According to r²SCAN, a Zn atom (bonded to 4 O; 3.21 Å from the defect) at an O vacancy holding one H (charge -1; as H on metal; the missing O was bonded to 1 Ga and 2 Zn; nearest metals Ga at 1.7 Å, Zn at 1.9 Å, Zn at 2.1 Å, Ga at 3.2 Å and Ga at 3.6 Å) in InGaZnO4 in the amorphous state (remark: not checked against measurements; a learned potential made the glass; it may ionize in a larger cell; metals trap two of the electrons, and in HSE06 such forms are almost never as stable as charge +1; without the cell's charged background, about 0.2 eV higher per unit of positive charge; with the core hole its sign may differ) has an initial-state Zn 1s binding-energy shift (relative to its element's mean in the defect-free film) of -0.19 eV and an initial-state Zn 1s binding-energy shift (relative to the same atom without the defect) of -0.07 eV.